Computed values

AlN(10-10), with one NH2 on each top Al and one H on each top N, Cl atom (no bond to the surface; accepting 5 H bonds from N) of reacted HCl (split into Cl (with no bond to the surface) and H (on N)), coverage 1.08 per nm² by HSE06 ΔSCF on r2SCAN+rVV10 geometries (remark: not checked against measurements; other products may be lower) → Cl 2p3/2 core-electron binding energy shift (ΔCEBE) relative to Cl bound to H in an isolated HCl molecule -6.15 eV
Si(100)-(2×1) with every dimer capped by one OH and one H, the OH groups aligned on one side of the row, Cl atom (in BCl2; bonded to B; one of 2 alike) of reacted BCl3 (split into BCl2HO (with OH from the slab, with no bond to the surface) and Cl (on Si)), coverage 0.85 per nm² by HSE06 ΔSCF on r2SCAN+rVV10 geometries (remark: not checked against measurements; other products may be lower) → Cl 2p3/2 core-electron binding energy shift (ΔCEBE) relative to Cl bound to B in an isolated BCl3 molecule -2.32 eV
dehydrated a-SiO2 (strained, exposed Si sites, 1.4 free OH nm⁻²), Cl atom (in ClF; bonded to F, and to O of the surface) of reacted ClF3 (split into ClFO (with O from the slab, with no bond to the surface) and 2 × F (on Si)), coverage 0.69 per nm² by PBEsol ΔSCF on r2SCAN+rVV10 geometries (remark: not checked against measurements; one small patch, and a learned potential made the glass; the surface is metastable, as it has a lower form; other products may be lower; less sure, as electrons probably drifted into a level that the hole pulls down) → Cl 2p3/2 XPS peak shift in binding energy, referenced to Cl with 3 bonded F neighbours in ClF3 vapour -2.33 eV
0.25 ML O(hcp)/Ru(0001)-(2×2), Cl atom (bonded to Ti, and to Ru of the surface; one of 2 alike) of intact adsorbed TiCl4, coverage 0.99 per nm² by r2SCAN ΔSCF on r2SCAN+rVV10 geometries (remark: not checked against measurements; partly dissociated, with a bond stretched by over 18%; at best metastable, as a reacted form is lower; a bond of the surface opens) → ΔBE(Cl 2p3/2) vs. Cl bonded to Ti in TiCl4(g) (adsorbate-free surface work function Φ added) -2.60 eV, Cl 2p3/2 XPS shift due to initial-state effects, relative to Ti-bound Cl in TiCl4 vapor, after adding the work function of the surface without adsorbate -0.14 eV, final-state component ΔE_final of the Cl 2p3/2 shift from Cl bonded to Ti in TiCl4 gas, after addition of the work function of the surface without adsorbate -2.46 eV
(111) surface of TiN with a full oxygen overlayer where the next nitrogen layer would lie and hydrogen on every third oxygen atom, Cl atom (bonded to Ti of the surface; accepting an H bond from O; one of 2 alike) of reacted Cl2 (split into 2 × Cl (on Ti)), coverage 1.08 per nm² by r2SCAN ΔSCF on r2SCAN+rVV10 geometries (remark: not checked against measurements; an idealized termination; other products may be lower) → Cl 2p3/2 XPS chemical shift referenced to Cl bonded to Cl in gas-phase Cl2, with the work function of the surface without adsorbate added -5.89 eV, initial-state component of the Cl 2p3/2 binding-energy shift with respect to Cl bonded to one other Cl in the free Cl2 molecule (vacuum-referenced by adding the adsorbate-free surface's work function) -3.11 eV, Cl 2p3/2 binding-energy shift due to final-state effects (relative to Cl bonded to Cl in Cl2 gas, with the adsorbate-free surface's work function added) -2.78 eV
hydroxyl-terminated α-Al2O3(0001) at a bridging OH coverage of 15.3 nm⁻², Cl atom (in Cl2Hf; bonded to Hf) of the adsorbed product of the step O-H* + O-HfCl3* → (O)2HfCl2* + HCl (earlier: HfCl4 binds at O-H and loses Cl as HCl), coverage 0.73 per nm² by r2SCAN ΔSCF on r2SCAN+rVV10 geometries (remark: not checked against measurements; the product may have lower forms) → Cl 2p3/2 core-electron binding energy shift (ΔCEBE) relative to Cl bound to Hf in an isolated HfCl4 molecule -3.78 eV, Cl 2p3/2 binding-energy shift excluding final-state relaxation, relative to Cl bound to Hf in gaseous HfCl4 -3.00 eV, Cl 2p3/2 BE shift due to final-state effects, referenced to Cl bound to Hf in HfCl4 vapor -0.78 eV
adsorbate-free Mo(110), Cl atom (bonded to H, and to Mo of the surface) of intact adsorbed HCl, coverage 0.89 per nm² by r2SCAN ΔSCF on r2SCAN+rVV10 geometries (remark: not checked against measurements; at best metastable, as a reacted form is lower) → ΔBE(Cl 2p3/2) vs. Cl bonded to H in HCl(g) (adsorbate-free surface work function Φ added) -2.00 eV, Cl 2p3/2 XPS shift due to initial-state effects, relative to H-bound Cl in HCl vapor, after adding the work function of the surface without adsorbate 1.78 eV, final-state component ΔE_final of the Cl 2p3/2 shift from Cl bonded to H in HCl gas, after addition of the work function of the surface without adsorbate -3.78 eV
clean C54-TiSi2(001) slab, Cl atom (bonded to Zr, and to Ti of the surface; Cl-Zr 2.77 Å, Cl-surface Ti 2.64 Å; one of 2 alike) of intact adsorbed ZrCl4, coverage 0.64 per nm² by PBEsol ΔSCF on r2SCAN+rVV10 geometries (remark: not checked against measurements; the thin slab distorts; the surface is metastable, as it has a lower form; partly dissociated, with a bond stretched by over 18%) → ΔBE(Cl 2p3/2) vs. Cl bonded to Zr in ZrCl4(g) (adsorbate-free surface work function Φ added) -3.45 eV
adsorbate-free Cu(111), Cl atom (in Cl5Si2; bonded to Si, and to Cu of the surface) of reacted Si2Cl6 (split into Cl5Si2 (on Cu) and Cl (on Cu)), coverage 1.14 per nm² by RPBE ΔSCF on r2SCAN+rVV10 geometries (remark: not checked against measurements; other products may be lower) → ΔBE(Cl 2p3/2) vs. Cl bonded to Si in Si2Cl6(g) (adsorbate-free surface work function Φ added) -2.09 eV
β-Si3N4(0001) termination carrying 6.0 NH2 + 6.0 NH per nm², Cl atom (bonded to Si; Cl-Si 2.28 Å; one of 2 alike) of intact adsorbed Si2Cl6, coverage 0.67 per nm² by HSE06 ΔSCF on r2SCAN+rVV10 geometries (remark: not checked against measurements) → Cl 2p3/2 core-electron binding energy shift (ΔCEBE) relative to Cl bound to Si in an isolated Si2Cl6 molecule -4.18 eV
adsorbate-free Al(111), Cl atom (bonded to Zr, and to Al of the surface; one of 2 alike) of intact adsorbed ZrCl4, coverage 0.91 per nm² by PBEsol ΔSCF on r2SCAN+rVV10 geometries (remark: not checked against measurements) → ΔBE(Cl 2p3/2) vs. Cl bonded to Zr in ZrCl4(g) (adsorbate-free surface work function Φ added) -2.96 eV
bare RuAl(110), Cl atom (bonded to Si, and to Ru of the surface; one of 2 alike) of intact adsorbed SiCl4, coverage 1.00 per nm² by PBEsol ΔSCF on r2SCAN+rVV10 geometries (remark: not checked against measurements; at best metastable, as a reacted form is lower) → ΔBE(Cl 2p3/2) vs. Cl bonded to Si in SiCl4(g) (adsorbate-free surface work function Φ added) -1.30 eV
adsorbate-free Rh(111), Cl atom (bonded to Nb, and to 2 Rh of the surface; one of 2 alike) of intact adsorbed NbCl5, coverage 1.01 per nm² by RPBE ΔSCF on r2SCAN+rVV10 geometries (remark: not checked against measurements; at best metastable, as a reacted form is lower) → Cl 2p3/2 XPS chemical shift from Cl in the 2.32 Å Cl–Nb bond of gas-phase NbCl5 (work function of the adsorbate-free surface added) -1.71 eV
bare NiAl(110) surface, Cl atom (bonded to Al and 2 Ni of the surface) of adsorbed atomic Cl, coverage 1.08 per nm² by RPBE ΔSCF on r2SCAN+rVV10 geometries (remark: not checked against measurements) → ΔBE(Cl 2p3/2) vs. Cl bonded to H in HCl(g) (adsorbate-free surface work function Φ added) -3.88 eV
pristine (010) facet of Pnma NiSi (smallest lattice constant b), Cl atom (bonded to Si of the surface; Cl-surface Si 2.18 Å) of reacted GeCl4 (split into Cl3Ge (on Ni and Si) and Cl (on Si)), coverage 0.89 per nm² by RPBE ΔSCF on r2SCAN+rVV10 geometries (remark: not checked against measurements; the thin slab distorts; the surface is metastable, as it has a lower form; other products may be lower) → ΔBE(Cl 2p3/2) vs. Cl bonded to Ge in GeCl4(g) (adsorbate-free surface work function Φ added) -2.84 eV
Ir(111), with a quarter layer of O in fcc hollows (2×2), Cl atom (bonded to Ir of the surface) of reacted HCl (split into Cl (on Ir) and H (on Ir)), coverage 0.98 per nm² by RPBE ΔSCF on r2SCAN+rVV10 geometries (remark: not checked against measurements; other products may be lower) → ΔBE(Cl 2p3/2) vs. Cl bonded to H in HCl(g) (adsorbate-free surface work function Φ added) -4.94 eV